{"compound": "InGaZnO4 in the amorphous state", "system": "O atom (bonded to 2 Ga and 1 Zn; 2.65 Å from the defect) at an O vacancy holding one H (charge +1; as H on metal; the missing O was bonded to 1 In, 2 Ga and 1 Zn; nearest metals Zn at 2.0 Å, Ga at 2.2 Å, In at 2.3 Å, Zn at 3.3 Å and Ga at 3.4 Å)", "method": "r2SCAN", "remark": "such values missed their lab check; a learned potential made the glass; includes a lasting rearrangement of the glass", "¹⁷O C_Q [MHz]": 4.34, "electric field gradient asymmetry parameter": 0.79}
{"compound": "In-Ga-O in the amorphous phase (In:Ga at. ratio 1:2)", "system": "O atom (bonded to 1 In and 2 Ga at 1.87 to 2.10 Å), quenched structure 2, no defects", "method": "HSE06 on r²SCAN geometries", "remark": "such values missed their lab check; a learned potential made the glass", "¹⁷O C_Q [MHz]": 5.35}
{"compound": "amorphous 1:3:6 indium-gallium-zinc oxide", "system": "O atom (bonded to 1 In, 1 Ga and 1 Zn at 1.83 to 2.13 Å), quenched structure 1, no defects", "method": "HSE06 on r²SCAN geometries", "remark": "such values missed their lab check; a learned potential made the glass", "¹⁷O C_Q [MHz]": 6.09}
{"compound": "In-Ga-O in the amorphous phase (In:Ga at. ratio 1:1)", "system": "O atom (bonded to 3 In and 1 Ga at 1.91 to 2.44 Å), quenched structure 1, no defects", "method": "HSE06 on r²SCAN geometries", "remark": "such values missed their lab check; a learned potential made the glass", "¹⁷O C_Q [MHz]": -2.14}